DFT results

With RPBE//rev-vdW-DF2, we obtain for SiH3CH3* → SiH2CH3* + H* over Si-terminated tetragonal WSi2(112) in the presence of 4.0 N(CH3)2 per nm² (in-plane cell area 1.24 nm²) (remark: the reactant is unbound in this method, so this means little) an activation energy (Ea) relative to the adsorbed reactant state of 1.64 eV.